crystal & case & theory & remark & result \\
\hline
hydroxylated (001) surface of monoclinic HfO2 with 7.6 bridging OH groups per nm² & band of the Hf-O stretch of O bonded to Hf and Mo (mixed with the antisymmetric Hf-O stretch of OH bonded to two Hf; one mode per cell) at the reacting site after the step O-H* + MoO2Cl2 → O-MoO2Cl* + HCl, simulation cell of 1.1 nm² & PBEsol & not checked against measurements; the product may have lower forms; less sure, as it couples to atoms that were held; rough, from few k-points & infrared intensity (per cell, summed over both in-plane directions) 9.2 km/mol \\
α-cristobalite SiO2(101) slab bearing 4.9 single silanols (≡Si-OH) per square nanometer of surface & band of the rock of CH3 bonded to N (mixed with the antisymmetric N-C stretch of CH3 bonded to N; the 2nd highest in wavenumber of 3 such; one mode per cell) at the reacting site before the step O-Hf(C5H5)(NMe2)(OH)* + H2O → O-Hf(C5H5)(OH)2* + HNMe2 (earlier: HfCp(NMe2)3 binds at O-H and loses NMe2 as HNMe2, then H2O replaces the grafted group's NMe2 with OH, releasing HNMe2), simulation cell of 1.6 nm² & rev-vdW-DF2 & not checked against measurements & infrared intensity (per cell, field normal to the surface) 2.8 km/mol \\
sphalerite-type ZnS(110) with a 2:1 mix of molecular and dissociated (SH + H) H2S, totaling one molecule per surface Zn & band of the scissor of SH2 bonded to Zn (3 modes per cell) at the reacting site before the step S-H* + MoO2Cl2 → S-MoO2Cl* + HCl, simulation cell of 1.2 nm² & PBEsol & not checked against measurements; rough, from few k-points & infrared intensity (per cell, summed over both in-plane directions) 560 km/mol \\
amorphous InGaZnO4 surface carrying 6.9 × 10¹⁴ OH/cm² & band of the bend of OH bonded to Al and In (the lower in wavenumber of 2 such; one mode per cell) at the reacting site after the step O-AlCl2* + H2O → O-AlCl(OH)* + HCl (earlier: AlCl3 monomer binds at O-H and loses Cl as HCl), simulation cell of 1.2 nm² & r²SCAN+rVV10 & not checked against measurements; one small patch, and a learned potential made the glass; noisy force constants; the product may have lower forms & infrared intensity (per cell, field normal to the surface) 67 km/mol \\
clean Si(001)-(2×1) surface & band of the symmetric Sn-H stretch of SnH2 bonded to Ge (one mode per cell) at the reacting site after the step SnH4(g) → SnH3* + H* (at neighbouring atoms of two dimers in one row (bare Si and bare Ge)), simulation cell of 2.4 nm² & PBEsol & not checked against measurements; the product may have lower forms & infrared intensity (per cell, field normal to the surface) 62 km/mol \\
bare Cu(111) & band of the bend of CH bonded to two C and Ru (mixed with the C-C stretch of CH bonded to two C and Ru; the 4th highest in wavenumber of 6 such; 2 modes per cell) at the reacting site after the step RuCp2 → Ru(C5H5)* + C5H5*, 0.9 nm² cell & rev-vdW-DF2 & not checked against measurements; the product may have lower forms & infrared intensity (per cell, field normal to the surface) 0.5 km/mol \\
hydroxylated α-Al2O3(0001), with 15.3 bridging OH per nm² & band of the bend of OH bonded to two Al (the 3rd highest in wavenumber of 4 such; 2 modes per cell) at the reacting site before the step Ru(chd)(CO)3 → Ru(chd)(CO)2* + CO (chd = 1,3-cyclohexadiene), 1.4 nm² cell & r²SCAN+rVV10 & not checked against measurements; less sure, as it couples to atoms that were held & infrared intensity (per cell, field normal to the surface) 3.6 km/mol \\
bare Mo(110) & band of the Al-C stretch of CH3 bonded to Al and Mo (mixed with the Mo-C stretch of CH3 bonded to Al and Mo; one mode per cell) at the reacting site after the step AlMe3 → AlMe2* + Me*, 1.1 nm² cell & rev-vdW-DF2 & not checked against measurements; the product may have lower forms & infrared intensity (per cell, field normal to the surface) 2.9 km/mol \\
bare Al(111) & band of the Al-Mo stretch of Mo bonded to three Al, two Cl and two O (mixed with the motion of the slab's own bonds; one mode per cell) at the reacting site after the step MoO2Cl2 → MoO2Cl* + Cl*, 1.1 nm² cell & PBEsol & not checked against measurements; the product may have lower forms; less sure, as it couples to atoms that were held & infrared intensity (per cell, field normal to the surface) 0.4 km/mol \\
diamond (111) face with all top-layer carbon atoms singly terminated by hydrogen & band of the rock of CH3 bonded to N (mixed with the antisymmetric Hf-N stretch of N bonded to two C and Hf; the 4th highest in wavenumber of 4 such; 3 modes per cell) at the reacting site after the step C-H* + Hf(NMe2)4 → C-Hf(NMe2)3* + HNMe2, simulation cell of 0.9 nm² & PBEsol & not checked against measurements; the product may have lower forms; rough, from few k-points & infrared intensity (per cell, summed over both in-plane directions) 120 km/mol \\
bare β-Si3N4(0001) & band of the C-C stretch of CH3 bonded to C (mixed with the N-C stretch of CH2 bonded to C and N; the 3rd highest in wavenumber of 3 such; one mode per cell) at the reacting site after the step Hf(NEtMe)4 → Hf(NEtMe)3* + NEtMe*, 1.5 nm² cell & rev-vdW-DF2 & not checked against measurements; the product may have lower forms & infrared intensity (per cell, field normal to the surface) 9.2 km/mol \\
clean Ru(0001) & band of the Ru-O stretch of O bonded to C and Ru (2 modes per cell) at the reacting site after the step W(CO)6 → W(CO)5* + CO*, simulation cell of 1.0 nm² & r²SCAN+rVV10 & not checked against measurements; the product may have lower forms & infrared intensity (per cell, field normal to the surface) 1.1 km/mol \\
clean Ir(111) & band of the symmetric Si-C stretch of CH3 bonded to Si (one mode per cell) at the reacting site after the step SiMe3* → SiMe2* + Me* (earlier: SiMe3(NMe2) dissociates at its bond to NMe2), simulation cell of 1.0 nm² & r²SCAN+rVV10 & not checked against measurements; the product may have lower forms & infrared intensity (per cell, field normal to the surface) 14 km/mol \\